Calculated properties

monoclinic P21/c Hf<sub>0.5</sub>Zr<sub>0.5</sub>O<sub>2</sub> co-doped with Al (6.25%) and Ta (6.25%) on the cation sublattice, clamped to the polar phase's (001) plane at -2% biaxial strain, in its own lowest orientation, one quasi-random Hf14Zr14Al2Ta2O64 cell
functional: PBEsol
remark: not checked against measurements
shortest lattice parameter of the pseudocubic cell: 4.896 Å
intermediate pseudocubic lattice constant: 5.138 Å
largest of the three pseudocubic cell lengths: 5.333 Å

m-phase HfO<sub>2</sub> (P21/c) with a titanium content of 12.5% of all cations, clamped to the polar phase's (001) plane at -2% biaxial strain, in its own lowest orientation, one quasi-random Hf28Ti4O64 cell
functional: r2SCAN
remark: not checked against measurements
shortest lattice parameter of the pseudocubic cell: 4.890 Å
intermediate pseudocubic lattice constant: 5.134 Å
largest of the three pseudocubic cell lengths: 5.323 Å

P42/nmc-phase HfO<sub>2</sub> whose cation sites are 3.12% Be and whose O sites are 1.56% vacant, the vacancies compensating the dopant, clamped to the polar phase's (001) plane at -2% biaxial strain, in its own lowest orientation, one quasi-random Hf31BeO63 cell
functional: PBEsol
remark: not checked against measurements; the tetragonal cell is distorted, and is tetragonal only on average
shortest lattice parameter of the pseudocubic cell: 4.932 Å
intermediate pseudocubic lattice constant: 5.103 Å
largest of the three pseudocubic cell lengths: 5.125 Å

tetragonal P42/nmc ZrO<sub>2</sub> with Sc and Nb substituting 12.5% and 12.5% of the cations, respectively, stress-free, one quasi-random Zr24Sc4Nb4O64 cell
functional: r2SCAN+rVV10
remark: not checked against measurements
shortest lattice parameter of the pseudocubic cell: 5.060 Å
intermediate pseudocubic lattice constant: 5.073 Å
largest of the three pseudocubic cell lengths: 5.186 Å

ZrO<sub>2</sub>:Mg (Pca2₁, 3.12% cation-site substitution, 1.56% of O sites vacant for charge balance), clamped to the polar phase's (111) plane at +2% biaxial strain, in its own lowest orientation, one quasi-random Zr31MgO63 cell
functional: r2SCAN
remark: not checked against measurements
shortest lattice parameter of the pseudocubic cell: 5.113 Å
intermediate pseudocubic lattice constant: 5.134 Å
largest of the three pseudocubic cell lengths: 5.331 Å

tetragonal (P42/nmc) ZrO2 with Gd on 12.5% of the cation sites, Ce on 6.25% of the cation sites and compensating vacancies on 3.12% of the O sites, stress-free, one quasi-random Zr26Gd4Ce2O62 cell
functional: HSE06
remark: not checked against measurements; the tetragonal cell is distorted, and is tetragonal only on average
shortest lattice parameter of the pseudocubic cell: 5.160 Å
intermediate pseudocubic lattice constant: 5.165 Å
largest of the three pseudocubic cell lengths: 5.220 Å

m-phase Hf<sub>0.5</sub>Zr<sub>0.5</sub>O<sub>2</sub> (P21/c) with a titanium content of 18.8% of all cations, stress-free, one quasi-random Hf13Zr13Ti6O64 cell
functional: HSE06
remark: not checked against measurements
shortest lattice parameter of the pseudocubic cell: 5.084 Å
intermediate pseudocubic lattice constant: 5.124 Å
largest of the three pseudocubic cell lengths: 5.294 Å

P21/c monoclinic phase of HfO<sub>2</sub> with Gd dopants at 6.25% of cation sites and charge-neutralizing O vacancies at 1.56% of sites, clamped to the polar phase's (001) plane at -3% biaxial strain, in its own lowest orientation, one quasi-random Hf30Gd2O63 cell
functional: LDA
remark: not checked against measurements
shortest lattice parameter of the pseudocubic cell: 4.846 Å
intermediate pseudocubic lattice constant: 5.043 Å
largest of the three pseudocubic cell lengths: 5.376 Å

polar orthorhombic (Pca21) HfO2, clamped to the polar phase's (111) plane at +1% biaxial strain, in its own lowest orientation
functional: r2SCAN+rVV10
remark: not checked against measurements
shortest lattice parameter of the pseudocubic cell: 5.039 Å
intermediate pseudocubic lattice constant: 5.060 Å
largest of the three pseudocubic cell lengths: 5.256 Å

non-polar orthorhombic (Pbcn) Hf0.5Zr0.5O2 with In on 12.5% of the cation sites and Nb on 12.5% of the cation sites, stress-free, one quasi-random Hf12Zr12In4Nb4O64 cell
functional: r2SCAN
remark: not checked against measurements
shortest lattice parameter of the pseudocubic cell: 4.921 Å
intermediate pseudocubic lattice constant: 5.221 Å
largest of the three pseudocubic cell lengths: 5.749 Å

antipolar Pbca-Hf<sub>0.5</sub>Zr<sub>0.5</sub>O<sub>2</sub> with 3.12% of the host cations replaced by calcium and 1.56% of the oxygen sites left vacant to compensate, clamped to the polar phase's (001) plane at -2% biaxial strain, in its own lowest orientation, one quasi-random Zr16Hf15CaO63 cell
functional: r2SCAN+rVV10
remark: not checked against measurements
shortest lattice parameter of the pseudocubic cell: 4.944 Å
intermediate pseudocubic lattice constant: 5.148 Å
largest of the three pseudocubic cell lengths: 5.257 Å

titanium-doped HfO<sub>2</sub> in the polar Pca2_1 phase, Ti on 6.25% of cation sites, clamped to the polar phase's (111) plane at +1% biaxial strain, in its own lowest orientation, one quasi-random Hf30Ti2O64 cell
functional: r2SCAN+rVV10
remark: not checked against measurements
shortest lattice parameter of the pseudocubic cell: 5.016 Å
intermediate pseudocubic lattice constant: 5.043 Å
largest of the three pseudocubic cell lengths: 5.253 Å

W:Hf<sub>0.5</sub>Zr<sub>0.5</sub>O<sub>2</sub>, tetragonal P42/nmc, 12.5% cation-site substitution with 6.25% cation-site vacancies as charge compensation, stress-free, one quasi-random Zr14Hf12W4O64 cell
functional: PBEsol
remark: not checked against measurements; the tetragonal cell is distorted, and is tetragonal only on average
shortest lattice parameter of the pseudocubic cell: 5.057 Å
intermediate pseudocubic lattice constant: 5.109 Å
largest of the three pseudocubic cell lengths: 5.145 Å

(Y, Ce)-codoped Hf<sub>0.5</sub>Zr<sub>0.5</sub>O<sub>2</sub> in the antipolar Pbca structure (12.5% and 6.25% cation substitution, respectively, with compensating vacancies at 3.12% of O sites), stress-free, one quasi-random Hf13Zr13Y4Ce2O62 cell
functional: LDA
shortest lattice parameter of the pseudocubic cell: 5.053 Å
intermediate pseudocubic lattice constant: 5.094 Å
largest of the three pseudocubic cell lengths: 5.216 Å

P42/nmc-phase Hf<sub>0.5</sub>Zr<sub>0.5</sub>O<sub>2</sub> whose cation sites are 6.25% Sr and whose O sites are 3.12% vacant, the vacancies compensating the dopant, clamped to the polar phase's (001) plane at 0% biaxial strain, in its own lowest orientation, one quasi-random Hf15Zr15Sr2O62 cell
functional: LDA
remark: not checked against measurements; the tetragonal cell is distorted, and is tetragonal only on average
shortest lattice parameter of the pseudocubic cell: 5.002 Å
intermediate pseudocubic lattice constant: 5.053 Å
largest of the three pseudocubic cell lengths: 5.219 Å

Hf<sub>0.5</sub>Zr<sub>0.5</sub>O<sub>2</sub>:Mg (Pca2₁, 3.12% cation-site substitution, 1.56% of O sites vacant for charge balance), clamped to the polar phase's (111) plane at -3% biaxial strain, in its own lowest orientation, one quasi-random Zr16Hf15MgO63 cell
functional: LDA
remark: not checked against measurements
shortest lattice parameter of the pseudocubic cell: 4.957 Å
intermediate pseudocubic lattice constant: 4.981 Å
largest of the three pseudocubic cell lengths: 5.121 Å